Calculated properties

Crystal & System & Theory & Remark & Result \\
\hline
Co(acac)3 adsorbed on Al/Co-terminated CoAl(110) & acac: acetylacetonate & rev-vdW-DF2 & this method missed its lab check on binding energies & harmonic free energy of adsorption at 10 Pa (200 °C) -0.51 eV; harmonic free energy of adsorption at 10 Pa (300 °C) -0.12 eV; harmonic free energy of adsorption at 10 Pa (400 °C) 0.26 eV \\
splitting of Al(CH3)2F* into Al(CH3)F* + CH3* on the mixed aluminum/iridium-terminated IrAl(110) surface & - & rev-vdW-DF2 & - & Al-C distance in the transition state (breaking bond) 3.60 Å; magnitude of the transition state's imaginary frequency (rigid slab) 140 cm-1; net Bader charge on the adsorbate in the transition state 0.10 e; zero-point correction to the forward barrier -0.08 eV \\